Calculated properties

La2CuN3 in Immm | DFT (r2SCAN) | net spin moment 0.05 μ_B/atom
Y6As2Sb3Bi in C2/m, -1% biaxial strain parallel to (001) | DFT-PBEsol | average volume per atom 26.9 Å³ per atom
Ag2AlGaO4 in C2/m | DFT-PBEsol | average nearest-neighbor distance at the 6-coordinate Al site 1.939 Å
antifluorite lithium selenide | GW (G0W0@PBE) | theoretical band-gap energy 4.47 eV
In4GaP5 in R-3m, on the lattice of In4GaAs5 | BLYP (remark: doubtful) | density of states N(E) averaged over approximately E_F ± 0.2 eV 0.592 states/eV per atom
VRh8 in I4/mmm, at 3 GPa | TASK | theoretical band-gap energy 0.00 eV
KNaPH in P3m1, uniaxially strained by -1.5% along [11-20] | PET-OMat-S (machine-learned potential) | average volume per atom 23.6 Å³ per atom
Au2Ni2V2O11 in C2/m | DFT (r2SCAN) | net spin moment 0.13 μ_B/atom
HfTiMoPd in P4mm | GAM | Debye temperature from elastic constants 341.0 K
MnIr8 in I4/mmm | PET-OMat-S (machine-learned potential) | VRH shear modulus G 197.9 GPa | isotropic Young's modulus in the Voigt–Reuss–Hill (VRH) scheme 475.8 GPa | elastic constant C11 567.2 GPa | elastic constant C12 80.16 GPa | elastic constant C13 162.4 GPa | elastic constant C33 453.4 GPa
MnNiSi in P6_3/mmc, pressure: 3 GPa | MACE-MPA-0 (machine-learned potential) | average volume per atom 11.3 Å³ per atom
BaMn2PBi in I4mm | hybrid DFT (HSE06) (remark: not the ground state) | density of states N(E) averaged over approximately E_F ± 0.2 eV 0.308 states/eV per atom | spin polarization P close to the Fermi level 5.61 % | largest local magnetic moment (spin contribution) 3.887 Bohr magnetons